Formula	Case	Method	Remark	Al 2p3/2 chemical shift referenced to the substrate's own Al 2p3/2 line [eV]	Initial-state contribution to the Al 2p3/2 core-level shift relative to the substrate peak [eV]	Final-state term of ΔEB(Al 2p3/2) relative to the substrate peak [eV]
Al2O3(0001) (α phase, clean surface)	surface Al atom (bonded to 3 O, and to Cl of the adsorbate; 0.5 Å above the adsorbate-free surface's top heavy atom) beside reacted SiMe2Cl2 (split into C2H6ClSi (on O) and Cl (on Al)), θ = 0.73 nm⁻²	r2SCAN ΔSCF on r2SCAN+rVV10 geometries	its lab check passed, but had no case like this; other products may be lower	-0.78	-1.08	0.30